PBEsol predicts that W2Ga (I4/mcm, no. 140) (remark: without LO-TO splitting) has a maximum zone-center phonon frequency (no LO-TO splitting) of 340 cm^-1.